First-principles data

orthorhombic Hf3Os in Immm, (010) surface plane; r2SCAN meta-GGA; surface energy: 1.93 J/m2
monoclinic Bi4O3(BO3)2 in P21/c, (111) surface plane; r²SCAN+rVV10; surface energy: 0.77 J/m2
V2TcOs in Fm-3m, (221) surface; r2SCAN meta-GGA; surface energy: 3.30 J/m2
trigonal ordered Cd0.25Zn0.75O in P3m1, (10-10) surface plane; r2SCAN meta-GGA; surface energy: 0.94 J/m2
trigonal La3N2 in P-3m1, (10-13) surface plane; r²SCAN+rVV10; surface energy: 0.82 J/m2
orthorhombic MoRhSi in Pnma, (012) surface plane; r2SCAN meta-GGA; surface energy: 2.46 J/m2
orthorhombic ordered GeTe0.8S0.2 in Imm2, (121) surface plane; r²SCAN+rVV10; surface energy: 0.39 J/m2
Ba24CrSn7O40 in I-4, (103) surface; r2SCAN meta-GGA (remark: perhaps lowered by a distortion); surface energy: 0.84 J/m2
orthorhombic TbFeAl in Amm2, (102) surface plane; r2SCAN meta-GGA; surface energy: 1.50 J/m2
cubic Tl3TaSe4 in I-43m, (110) surface plane; r²SCAN+rVV10; surface energy: 0.26 J/m2
monoclinic CuGeSiP3 in Cm, (010) surface plane; r2SCAN meta-GGA; surface energy: 0.87 J/m2
β-WB in Cmcm, (150) surface; r2SCAN meta-GGA; surface energy: 2.79 J/m2